First-principles data

Q: What does PBE give for CoSb3 (space group Im-3)?
A: The lowest optical phonon at the zone centre (negative if imaginary) is 76.15 cm⁻¹.

Q: What does PBEsol give for tetragonal Mg2GaVP4 (space group I-4)?
A: The lowest optical phonon at the zone centre (negative if imaginary) is 76.98 cm⁻¹.

Q: What does rigid-ion Morse (force field) give for cubic perovskite BaTiO3 (uniaxial [110] strain of +1%, laterally clamped)?
A: The lowest optical phonon at the zone centre (negative if imaginary) is 185.7 cm⁻¹.

Q: What does PBE give for hexagonal Ge3C (space group P-6m2)?
A: The lowest optical phonon at the zone centre (negative if imaginary) is 51.31 cm⁻¹.

Task: estimate the SevenNet-l3i5 (machine-learned potential) result for monoclinic Li4YNbO6 (space group C2).
Answer: lowest optical phonon at the zone centre (negative if imaginary) 40.74 cm⁻¹

Task: estimate the PBEsol result for InGaPAs (space group P3m1) (-1.2% biaxial strain in the (0001) plane).
Answer: lowest optical phonon at the zone centre (negative if imaginary) 48.57 cm⁻¹

Task: estimate the vdW-DF-cx result for trigonal HfTe2 (space group P-3m1).
Answer: lowest optical phonon at the zone centre (negative if imaginary) 99.44 cm⁻¹

Q: What does PET-OMat-S (machine-learned potential) give for Co6PdNi (space group Pm)?
A: The lowest optical phonon at the zone centre (negative if imaginary) is 80.11 cm⁻¹.

Task: estimate the PBE result for InN ((10-10) in-plane biaxial strain of -1%).
Answer: lowest optical phonon at the zone centre (negative if imaginary) 82.94 cm⁻¹

Task: estimate the PBE result for trigonal HgBe3S3Se (space group P3m1).
Answer: lowest optical phonon at the zone centre (negative if imaginary) 39.20 cm⁻¹

Task: estimate the non-SCC DFTB (tight binding) result for wurtzite BN.
Answer: lowest optical phonon at the zone centre (negative if imaginary) 461.6 cm⁻¹

Q: What does PBEsol give for BeCd2Te3 (space group P3m1)?
A: The lowest optical phonon at the zone centre (negative if imaginary) is 25.98 cm⁻¹.

Q: What does SevenNet-0 (machine-learned potential) give for tetragonal AlPd6Au (space group P4/mmm)?
A: The lowest optical phonon at the zone centre (negative if imaginary) is 73.58 cm⁻¹.

Task: estimate the PBEsol result for hexagonal ScCd2 (space group P6/mmm) (at 3 GPa).
Answer: lowest optical phonon at the zone centre (negative if imaginary) 62.13 cm⁻¹

Task: estimate the SevenNet-0 (machine-learned potential) result for delafossite YCuO2 (space group R-3m) ([0001] axis strained uniaxially by -0.5%).
Answer: lowest optical phonon at the zone centre (negative if imaginary) 117.7 cm⁻¹

Task: estimate the MACE-MPA-0 (machine-learned potential) result for orthorhombic CaPbRu2O6 (space group Imm2).
Answer: lowest optical phonon at the zone centre (negative if imaginary) 63.21 cm⁻¹

Q: What does PET-OMAD-S (machine-learned potential) give for Ca3Zn2CdS3Se3 (space group P31m)?
A: The lowest optical phonon at the zone centre (negative if imaginary) is 43.28 cm⁻¹.

Q: What does PBEsol give for rutile-type NiF2 ((001) in-plane biaxial strain of +2%) (remark: doubtful)?
A: The lowest optical phonon at the zone centre (negative if imaginary) is 104.7 cm⁻¹.

Q: What does PET-OMat-S (machine-learned potential) give for YScAlN3 (space group Imm2)?
A: The lowest optical phonon at the zone centre (negative if imaginary) is -227.8 cm⁻¹.

Task: estimate the PBEsol result for TiYAl2O6 (space group I-42m).
Answer: lowest optical phonon at the zone centre (negative if imaginary) -240.1 cm⁻¹

Task: estimate the PBE result for HfZr2TiO8 (space group Cmmm) (-2% biaxial strain in the (001) plane).
Answer: lowest optical phonon at the zone centre (negative if imaginary) 64.45 cm⁻¹, mean electronic relative permittivity 5.632 and long-wavelength refractive index (mean over directions) 2.373

Task: estimate the PET-OMAD-S (machine-learned potential) result for delta-WN (space group P-6m2).
Answer: lowest optical phonon at the zone centre (negative if imaginary) 464.7 cm⁻¹

Q: What does r2SCAN give for B1 ZnO ([110] axis strained uniaxially by +2%)?
A: The lowest optical phonon at the zone centre (negative if imaginary) is 197.9 cm⁻¹.

Task: estimate the PET-MAD-S 1.6 (machine-learned potential) result for tetragonal ordered Sn0.25Si0.25Ge0.5 (space group I-42d) ([001] axis strained uniaxially by +1%).
Answer: lowest optical phonon at the zone centre (negative if imaginary) 72.16 cm⁻¹